First-principles data

BaLa3, (11-20) film, ~11 Å thick, outermost Ba replaced by Sr by HSE12s -> vacuum work function 2.76 eV
TiNbWAl (space group F-43m), (110) surface, 4.5 Å film by LDA -> vacuum work function 3.96 eV
Sc4WRu5 (space group P4/mmm), (110) surface plane, film 4.4 angstroms in thickness by r2SCAN -> vacuum work function 3.90 eV
Ag4Cu3Al (space group R3m), (11-20) surface, 4.2 Å film by LDA -> vacuum work function 4.49 eV
CrNi4 (space group I4/m), (110) surface plane, film 11.7 angstroms in thickness by r2SCAN -> vacuum work function 4.51 eV
Pd4AuSn (space group C2/m), (100) surface, 12.5 Å film by LDA -> vacuum work function 4.76 eV
Ti5Mo (space group P-1), (001) surface plane, film 19.8 angstroms in thickness by HSE06 -> vacuum work function 4.24 eV
Ir8Rh (space group I4/mmm), (100) surface plane, film 12.2 angstroms in thickness by HISS -> vacuum work function 4.67 eV
TiCu2 (space group Cmcm), (010) surface plane, film 9.0 angstroms in thickness by SCAN+rVV10 -> vacuum work function 4.71 eV
Fe8Sn (space group I4/mmm), (001) surface plane, film 7.1 angstroms in thickness by PBEsol -> vacuum work function 4.71 eV
Pt6Ni5Zn (space group Immm), (001) surface plane, film 5.7 angstroms in thickness by PBEsol -> vacuum work function 5.40 eV
TiNiAl2 (space group P3m1), (11-20) surface plane, film 9.8 angstroms in thickness by HSE06 -> vacuum work function 3.62 eV
TaNbWMo (space group P4mm), (110) surface plane, film 6.8 angstroms in thickness by PBEsol -> vacuum work function 4.76 eV
Ni4Cu (space group I4/m), (110) surface plane, film 7.8 angstroms in thickness by HSE06 (remark: doubtful) -> vacuum work function 4.13 eV
La3Sb (space group Pm-3m), (311) surface plane, film 8.9 angstroms in thickness by r2SCAN+SOC -> vacuum work function 2.77 eV
V2Ru2Ga (space group Cmcm), (001) surface plane, film 8.3 angstroms in thickness by r2SCAN -> vacuum work function 4.80 eV
WMo, (100) film, about 8 Å thick, with Ta for the outermost Mo by HSE06 -> vacuum work function 4.14 eV
HfNb2Te6 (space group C2/m), sheet, 1 layer by rVV10 -> vacuum work function 4.90 eV
FePt2Ni6 (space group C2/m), (001) surface plane, film 21.6 angstroms in thickness by AM05 -> vacuum work function 4.59 eV
Ca2LaIr (space group Pnma), (010) surface plane, film 4.8 angstroms in thickness by PBEsol -> vacuum work function 2.50 eV
BaSr2FeO5, (010) film, with a thickness of about 12 Å, orientation given in the ordered crystal's own axes by r2SCAN (remark: doubtful) -> vacuum work function 3.76 eV
Nb2MoGa2 (space group P4/mbm), (101) surface plane, film 10.9 angstroms in thickness by HSE06 -> vacuum work function 3.95 eV
Rh2AgSn4 (space group R-3m), (10-11) surface plane, film 3.6 angstroms in thickness by PBEsol -> vacuum work function 4.28 eV
Hf3Fe2In (space group P4/mmm), (101) surface plane, film 11.7 angstroms in thickness by mBEEF -> vacuum work function 3.69 eV